{"formula": "C10H26IKN2O6", "sg": "#2", "xc": "r²SCAN + spin-orbit coupling", "SOC-induced valence-band spin splitting [meV]": 0.00, "spin-splitting parameter α of the valence band [eV Å]": 0.00, "SOC-induced conduction-band spin splitting [meV]": 0.00, "conduction band spin splitting parameter αc [eV Å]": 0.00}
{"formula": "CH6LiN5O5", "sg": "#14", "xc": "r²SCAN + spin-orbit coupling", "SOC-induced valence-band spin splitting [meV]": 0.00, "spin-splitting parameter α of the valence band [eV Å]": 0.00, "SOC-induced conduction-band spin splitting [meV]": 0.00, "conduction band spin splitting parameter αc [eV Å]": 0.00}
{"formula": "Cd2GaSbO6", "sg": "#146", "xc": "r²SCAN + spin-orbit coupling", "SOC-induced valence-band spin splitting [meV]": 0.00, "SOC-induced conduction-band spin splitting [meV]": 0.00}
{"formula": "C2H2BrN3Zn", "sg": "#14", "xc": "r²SCAN + spin-orbit coupling", "SOC-induced valence-band spin splitting [meV]": 0.00, "spin-splitting parameter α of the valence band [eV Å]": 0.00, "SOC-induced conduction-band spin splitting [meV]": 0.00, "conduction band spin splitting parameter αc [eV Å]": 0.00}
{"formula": "SrBiO2F", "sg": "#11", "xc": "r²SCAN + spin-orbit coupling", "SOC-induced valence-band spin splitting [meV]": 0.00, "spin-splitting parameter α of the valence band [eV Å]": 0.00, "SOC-induced conduction-band spin splitting [meV]": 0.00, "conduction band spin splitting parameter αc [eV Å]": 0.00}
{"formula": "BaAgP", "sg": "P213", "xc": "r²SCAN + spin-orbit coupling", "SOC-induced valence-band spin splitting [meV]": 12, "SOC-induced conduction-band spin splitting [meV]": 38, "conduction band spin splitting parameter αc [eV Å]": 0.71}
{"formula": "Ge2B2O5", "sg": "P1", "xc": "r²SCAN + spin-orbit coupling", "SOC-induced valence-band spin splitting [meV]": 2, "SOC-induced conduction-band spin splitting [meV]": 0.00}
{"formula": "thorium oxytelluride", "sg": "#129", "xc": "r²SCAN + spin-orbit coupling", "SOC-induced valence-band spin splitting [meV]": 0.00, "spin-splitting parameter α of the valence band [eV Å]": 0.00, "SOC-induced conduction-band spin splitting [meV]": 0.00, "conduction band spin splitting parameter αc [eV Å]": 0.00}
{"formula": "SrLa2O4", "sg": "#227", "xc": "r²SCAN + spin-orbit coupling", "SOC-induced valence-band spin splitting [meV]": 0.00, "spin-splitting parameter α of the valence band [eV Å]": 0.00, "SOC-induced conduction-band spin splitting [meV]": 0.00, "conduction band spin splitting parameter αc [eV Å]": 0.00}
{"formula": "Li2ThCl8", "sg": "C2/m", "xc": "r²SCAN + spin-orbit coupling", "SOC-induced valence-band spin splitting [meV]": 0.00, "spin-splitting parameter α of the valence band [eV Å]": 0.00, "SOC-induced conduction-band spin splitting [meV]": 0.00, "conduction band spin splitting parameter αc [eV Å]": 0.00}
{"formula": "potassium metaphosphate", "sg": "#14", "xc": "r²SCAN + spin-orbit coupling", "SOC-induced valence-band spin splitting [meV]": 0.00, "spin-splitting parameter α of the valence band [eV Å]": 0.00, "SOC-induced conduction-band spin splitting [meV]": 0.00, "conduction band spin splitting parameter αc [eV Å]": 0.00}
{"formula": "Tl2Pd3PtS6", "sg": "P-3m1", "xc": "r²SCAN + spin-orbit coupling", "SOC-induced valence-band spin splitting [meV]": 0.00, "spin-splitting parameter α of the valence band [eV Å]": 0.00, "SOC-induced conduction-band spin splitting [meV]": 0.00, "conduction band spin splitting parameter αc [eV Å]": 0.00}
{"formula": "Li2BaGeSe2S2", "sg": "#5", "xc": "r²SCAN + spin-orbit coupling", "SOC-induced valence-band spin splitting [meV]": 4, "spin-splitting parameter α of the valence band [eV Å]": 0.09, "SOC-induced conduction-band spin splitting [meV]": 0.00, "conduction band spin splitting parameter αc [eV Å]": 0.05}
{"formula": "CuScSnSe3", "sg": "#62", "xc": "r²SCAN + spin-orbit coupling", "SOC-induced valence-band spin splitting [meV]": 0.00, "spin-splitting parameter α of the valence band [eV Å]": 0.00, "SOC-induced conduction-band spin splitting [meV]": 0.00, "conduction band spin splitting parameter αc [eV Å]": 0.00}
{"formula": "CsSiH5", "sg": "#74", "xc": "r²SCAN + spin-orbit coupling", "SOC-induced valence-band spin splitting [meV]": 0.00, "spin-splitting parameter α of the valence band [eV Å]": 0.00, "SOC-induced conduction-band spin splitting [meV]": 0.00, "conduction band spin splitting parameter αc [eV Å]": 0.00}
{"formula": "Cd2SiF8", "sg": "#12", "xc": "r²SCAN + spin-orbit coupling", "SOC-induced valence-band spin splitting [meV]": 0.00, "spin-splitting parameter α of the valence band [eV Å]": 0.00, "SOC-induced conduction-band spin splitting [meV]": 0.00, "conduction band spin splitting parameter αc [eV Å]": 0.00}